Simulation summary

## lone molybdenum atom on a free-standing one-layer 1T-TiS2 membrane with one missing S atom in the top face
HSE06+rVV10 on r2SCAN+rVV10 geometries results
remark: not checked against measurements; a trap on the path costs more to leave; assumes that the spin changes freely
activation energy for passing through the sheet from above, starting from the landing site: 0.46 eV
through-layer migration barrier for an atom landing on the lower face, relative to its landing site: 0.85 eV